Calculated properties

* reaction Mo((CH3)3CN)2Cl2* → Mo(CH3C(CH2)(CH3)N)((CH3)3CN)Cl2* + H* on Mo(110) precovered with 9.1 CO per nm², 1.75 nm² cell: harmonic transition-state theory on optB88-vdW//rev-vdW-DF2 (remark: the same calculation in rev-vdW-DF2 missed its lab check on clean surfaces' barriers; the surface itself rearranges; the layer rearranges into a higher form than its reference, and a lower one may exist; any barrier to entering the layer is left out; may be too fast, as any rise to the separated fragments isn't counted) log10 of the probability of reaction per impinging gas molecule at 300 °C, provided the layer does not block it 0.0
* HCOOH* → COOH* + H* on Ru(0001) at an hfac precoverage of 1.3 nm⁻², 1.59 nm² cell, hfac: hexafluoroacetylacetonate: harmonic transition-state theory on optB88-vdW//rev-vdW-DF2 (remark: the same calculation in rev-vdW-DF2 missed its lab check on clean surfaces' barriers; any barrier to entering the layer is left out) log10 of the probability of reaction per impinging gas molecule at 300 °C, provided the layer does not block it 0.0
* the reaction Rh(acac)(cod)* → Rh(cyclo[CCH2CH2CHCHCH2CH2CH])(acac)* + H* on Rh(211) precovered with 7.9 NH per nm², 1.78 nm² cell, acac: acetylacetonate, cod: 1,5-cyclooctadiene: harmonic transition-state theory on optB88-vdW//rev-vdW-DF2 (remark: the same calculation in rev-vdW-DF2 missed its lab check on clean surfaces' barriers; the surface itself rearranges; the layer rearranges into a higher form than its reference, and a lower one may exist; any barrier to entering the layer is left out; may be too fast, as any rise to the separated fragments isn't counted) log10 of the probability of reaction per impinging gas molecule at 300 °C, provided the layer does not block it -2.7